According to hybrid DFT (HSE06), Cd on Mg's site in MgO (Fm-3m) (charge +1, spin 1/2, about D2h symmetry, nucleus: O with 5 Mg at 2.03 to 2.12 Å and 1 Cd at 2.22 Å, 3.08 Å from the atom with the most spin, mean of 2 alike) has an isotropic hyperfine parameter a for ¹⁷O of 6.58 MHz, an anisotropic ¹⁷O hyperfine coupling constant b (A∥ = a + 2b) of -0.30 MHz, a nuclear quadrupole coupling constant of ¹⁷O of -0.82 MHz, a η of 0.03, a N↑ − N↓ in the atom's Voronoi cell of -0.003 electrons and a s-orbital spin population in the atom's PAW sphere of -0.001 electrons. At the DD-PBE0 on HSE06 geometries level, the Mg_Al-Mg_Al associate in corundum (Al2O3) (charge +1, spin 3/2, about C1 symmetry, nucleus: O with 4 Al at 1.87 to 2.04 Å, 2.49 Å from the atom with the most spin) (remark: the ground state is unsure) shows an isotropic hyperfine parameter a for ¹⁷O of -6.88 MHz, an anisotropic ¹⁷O hyperfine coupling constant b (A∥ = a + 2b) of -8.16 MHz, a nuclear quadrupole coupling constant of ¹⁷O of -0.97 MHz and a N↑ − N↓ in the atom's Voronoi cell of 0.139 electrons. At the DD-PBE0 on HSE06 geometries level, vanadium replacing Ge in rutile GeO2 (P42/mnm, tetragonal) (charge -1, spin 1, about D2h symmetry, nucleus: O with 3 Ge at 1.86 to 1.93 Å, 3.46 Å from the atom with the most spin, mean of 4 alike) shows an isotropic hyperfine parameter a for ¹⁷O of -1.83 MHz, an anisotropic ¹⁷O hyperfine coupling constant b (A∥ = a + 2b) of -0.26 MHz, a nuclear quadrupole coupling constant of ¹⁷O of 7.95 MHz and a N↑ − N↓ in the atom's Voronoi cell of 0.002 electrons. According to PBEsol on HSE06 geometries, N on O's site next to N on O's site in cubic Y2O3 (Ia-3) (charge +2, spin 1, about C2 symmetry, nucleus: O with 4 Y at 2.18 to 2.37 Å, 3.45 Å from the atom with the most spin, mean of 2 alike) has an isotropic hyperfine parameter a for ¹⁷O of -0.26 MHz, an anisotropic ¹⁷O hyperfine coupling constant b (A∥ = a + 2b) of -0.87 MHz, a nuclear quadrupole coupling constant of ¹⁷O of -1.04 MHz and a N↑ − N↓ in the atom's Voronoi cell of 0.018 electrons.